## SiH3(NMe2) adsorbed on bare monoclinic ZrO2(001), coverage 0.93 per nm², reacted: split into SiC2H8N (on O and Zr) and H (on Zr), 1 Si-H bond opened
HSE06-D3//r2SCAN+rVV10 results
remark: not checked against measurements; the surface is metastable, as it has a lower form; other products may be lower
adsorption energy with surface reaction, referenced to the gas-phase molecule (exothermic negative): -3.01 eV

## SiH2(NEt2)2 adsorbed on hydroxylated bixbyite In2O3(111), with 3.4 bridging OH per nm², coverage 0.56 per nm², reacted: split into SiC8H21N2 (on O) and H (on O), 1 Si-H bond opened
rev-vdW-DF2//r2SCAN+rVV10 results
remark: not checked against measurements; electrons probably enter the slab's conduction band, so it's sensitive to the cell and method; other products may be lower
adsorption energy with surface reaction, referenced to the gas-phase molecule (exothermic negative): -2.54 eV

## hexafluoroacetylacetone (enol) adsorbed on hydroxylated monoclinic HfO2(-111), with 2.3 terminal OH, 2.3 bridging OH and 2.3 H2O per nm², coverage 0.76 per nm², reacted: split into C5HO2F6 (on Hf) and H (on O), 1 O-H bond opened
HSE06-D3//r2SCAN+rVV10 results
remark: not checked against measurements; other products may be lower
adsorption energy with surface reaction, referenced to the gas-phase molecule (exothermic negative): -1.57 eV